HSE06 at r2SCAN's lattice gives the complex formed by a substitutional Sb impurity and a substitutional C impurity in diamond cubic Si in Fd-3m (charge 0, C3v symmetry, local vibrational mode: the only one, 2-fold degenerate) a harmonic wavenumber (64-site cell, one k-point) of 693 cm-1. CCSD(T)//ωB97X-D3(BJ) predicts that the reaction InCl2(AsH3)(g) → InCl(AsH3)(g) + Cl(g) (remark: not checked against measurements) has a bond dissociation energy at 0 K of 1.97 eV. B2GP-PLYP-D3(BJ)//ωB97X-D3(BJ) predicts that the gas-phase dissociative ionization e⁻ + Me-amd → CH3NC(CH3)NCH2⁺ + H + 2 e⁻ (parent molecule: the neutral radical of the N,N'-dimethylacetamidinato ligand) (remark: not checked against measurements) has a thermochemical threshold energy at 0 K of 9.95 eV. LAK on r2SCAN geometries gives an O atom (neighbours Zn at 1.90 Å (which has 3 O), Zn at 2.00 Å (4 O), Zn at 2.03 Å (5 O), Zn at 2.06 Å (4 O); 2.94 Å from the defect) at an O vacancy (charge +1; the missing O was bonded to 4 Zn; nearest metals Zn at 1.8 Å, Zn at 1.9 Å, Zn at 2.0 Å, Zn at 2.3 Å and Ga at 3.5 Å) in non-crystalline In–Ga–Zn oxide with [In]:[Ga]:[Zn] = 1:1:4 (remark: a learned potential made the glass; this form is never the stable one in HSE06) a net s spin on the atom (in its PAW sphere) of 0.002 electrons and a net p spin on the atom (in its PAW sphere) of 0.056 electrons.